DFT results

With r2SCAN, we obtain for AgBi(CO3)2 [C2/c] a CBM effective mass of 1.10 m0.
With r2SCAN+rVV10, we obtain for Bi2GaLiCs2 [Ibam] a CBM effective mass of 0.60 m0.
Calculations on Cr2K2HAsO10 [P3221] with r2SCAN yield a CBM effective mass of 8.10 m0.
With r2SCAN, we obtain for YCaF5 [C2/c] a CBM effective mass of 2.20 m0.
Calculations on Ta2ScRb3O8 [P-3m1] with r2SCAN yield a CBM effective mass of 1.30 m0.
Calculations on Ga2MgTe4 [P-42m] with r2SCAN+rVV10 yield a CBM effective mass of 0.19 m0.
Calculations on C14H18N12O8Zn [P-1] with r2SCAN+rVV10 yield a CBM effective mass of 11.00 m0.
With r2SCAN, we obtain for AcHgH2F8 [P-1] a CBM effective mass of 20.00 m0.